Compound	Symmetry	Case	Method	Remark	Result
periclase (MgO)	-	P replacing O, charge -1, atom: Mg with 5 O at 1.98 to 2.19 Å and 1 P at 2.27 Å, 2.3 Å from the defect	PBEsol ΔSCF on r2SCAN geometries	such values missed their lab check, which had only other elements; the frozen core may make Mg's shifts 10 to 20% too large	Mg 2p core-level shift relative to the perfect crystal -0.99 eV
monoclinic HfO2	-	complex of Mg replacing Hf and C replacing O, charge +2, on the O site with 3 Hf at 2.04 to 2.14 Å, atom: Mg with 6 O at 1.96 to 2.44 Å and 1 C at 2.34 Å, part of the defect	PBEsol ΔSCF on r2SCAN geometries	such values missed their lab check, which had only other elements; the frozen core may make Mg's shifts 10 to 20% too large	Mg 2p core-level shift with respect to Mg_Hf in the -2 charge state 1.10 eV
wurtzite ZnO	P63mc	Mg on Zn's site next to Si on Zn's site, charge +2, atom: Mg with 4 O at 1.94 to 2.06 Å, part of the defect	HSE06 ΔSCF on r2SCAN geometries	such values missed their lab check, which had only other elements; the frozen core may make Mg's shifts 10 to 20% too large	Mg 2p core-level shift with respect to Mg_Zn in the 0 charge state 1.20 eV